Calculated properties

r²SCAN gives Ga substituting for Cu in B2 PdCu (Pm-3m) (12.5% Ga) an a-axis lattice constant of 2.986 Å, a ⟨dNN⟩ (dopant site, 8-fold coordination) of 2.574 Å and a relative change in volume per atom of 0.592 %.
r²SCAN gives Ru₅PdGa₆ (Immm) an a-axis lattice constant of 4.246 Å, a b-axis lattice constant of 6.024 Å, a unit cell dimension c of 12.75 Å, a density ρ of 10.49 g/cm³, a mean NN distance of 2.568 Å and a separation of the closest pair of atoms of 2.559 Å.
r²SCAN+D3(BJ) gives NbSn₄S₆Se₄ (P3m1) an a-axis lattice constant of 3.668 Å and a unit cell dimension c of 30.24 Å.
rVV10 predicts that a substitutional magnesium impurity at the lithium site in LiO₈ (P1̄) (1 of 4 replaced) (remark: doubtful: a missing or small moment may come from starting with too little spin, or none) has an a-axis lattice constant of 4.127 Å, a b-axis lattice constant of 4.971 Å, a unit cell dimension c of 4.933 Å, a ⟨dNN⟩ (dopant site, 6-fold coordination) of 2.090 Å and a relative change in volume per atom of -0.517 %.
r²SCAN predicts that Co₃CuAl₂ (P4mm) has an a-axis lattice constant of 2.863 Å, a unit cell dimension c of 8.537 Å, a density ρ of 6.986 g/cm³, a mean NN distance of 2.436 Å and a separation of the closest pair of atoms of 2.391 Å.
r²SCAN predicts that a substitutional platinum impurity at the palladium site in SrCa₂Pd₂ (P4/mbm) (1 of 12 replaced) has an a-axis lattice constant of 7.956 Å, a unit cell dimension c of 4.215 Å, a ⟨dNN⟩ (dopant site, 9-fold coordination) of 3.074 Å and a relative change in volume per atom of -0.374 %.
HSE06 gives a substitutional selenium impurity at the nitrogen site (next to 1 P) in wurtzite-derived Zn₂PN₃ (1 of 18 replaced) an a-axis lattice constant of 9.516 Å, a b-axis lattice constant of 5.521 Å, a unit cell dimension c of 5.012 Å, an average nearest-neighbor distance at the doped site of 2.320 Å and a relative change in volume per atom of 4.702 %.
HSE06 gives a substitutional sulfur impurity at the oxygen site (next to 4 Al) in magnesium aluminate (MgAl₂O₄) (Cmcm) (S doping level: 2.5%) an a-axis lattice constant of 2.807 Å, a b-axis lattice constant of 9.276 Å, a unit cell dimension c of 9.382 Å, a ⟨dNN⟩ (dopant site, 4-fold coordination) of 2.200 Å and a relative change in volume per atom of 2.786 %.
GGA-PBEsol predicts that a substitutional lanthanum impurity at the barium site (site 2 of 2) in Ba₃ScNb₂O₉ (P3̄m1) (1 of 6 replaced) has an a-axis lattice constant of 5.774 Å, a unit cell dimension c of 7.040 Å, a ⟨dNN⟩ (dopant site, 12-fold coordination) of 2.850 Å and a relative change in volume per atom of -0.717 %.
GGA-PBEsol gives a substitutional molybdenum impurity at the chromium site in HfCrAs (P31m) (1 of 9 replaced) an a-axis lattice constant of 6.786 Å, a unit cell dimension c of 3.440 Å, a ⟨dNN⟩ (dopant site, 12-fold coordination) of 2.816 Å and a relative change in volume per atom of 1.114 %.
r²SCAN predicts that Mg₃Pb₃S₄Se₂ (C2) has an a-axis lattice constant of 7.063 Å, a b-axis lattice constant of 12.27 Å and a unit cell dimension c of 6.847 Å.
r²SCAN gives a substitutional cobalt impurity at the nickel site (site 1 of 5) in MoNi₁₄Ga (P4/mmm) (1 of 28 replaced) an a-axis lattice constant of 4.984 Å, a unit cell dimension c of 7.042 Å, a ⟨dNN⟩ (dopant site, 12-fold coordination) of 2.473 Å and a relative change in volume per atom of 0.088 %.